Computed values

Sc2CuIn [P4/mmm]
functional: r²SCAN
ħω_p (intraband, unscreened): 4.06 eV
lowest bare plasma energy over all polarisations: 3.64 eV
lowest plasmon energy: 12.77 eV
solar absorptance of an opaque sample: 49 %
fraction of daylight transmitted by a 10-nm-thick film: 29 %
width of the hyperbolic region: 0.00 eV

Cu2PdSe4 [Imma]
functional: r²SCAN
ħω_p (intraband, unscreened): 3.03 eV
lowest bare plasma energy over all polarisations: 2.62 eV
lowest plasmon energy: 18.76 eV
LSPR quality factor −ε′/ε″ (λ = 633 nm): 0.28
solar absorptance of an opaque sample: 42 %
fraction of daylight transmitted by a 10-nm-thick film: 30 %